Computed values

monoclinic Ni1 Pt2 Zr3 (P2₁/m, no. 11) by SevenNet-l3i5 (machine-learned potential) -> V/N 18.6 Å³/atom
tetragonal Cu1 Hf1 Sc2 (P4/mmm, no. 123) by PBEsol -> V/N 19.3 Å³/atom
tetragonal Ge1 Zr2 (I4/mcm, no. 140) by BLYP -> density of states N(E) averaged over approximately E_F ± 0.4 eV 0.601 states/eV per atom
monoclinic Mn1 Pt1 S2 Se2 (P2₁/m, no. 11), 2 + 2 superlattice by r2SCAN+rVV10 -> V/N 20.1 Å³/atom
orthorhombic Al3 Nb2 Pt3 (Pmmm, no. 47), 1 + 1 superlattice by RPA@r2SCAN -> E_f -0.62 eV/atom
Cu3In (Pm-3m) by SG4 -> density of states N(E) averaged over approximately E_F ± 0.4 eV 0.293 states/eV per atom
monoclinic Rh1 V2 (C2/m, no. 12) by LDA -> density of states N(E) averaged over approximately E_F ± 0.4 eV 1.077 states/eV per atom
orthorhombic Al2 Cr1 Mo1 Nb2 V2 (Pmn2₁, no. 31), 2 + 2 superlattice by r²SCAN -> V/N 14.9 Å³/atom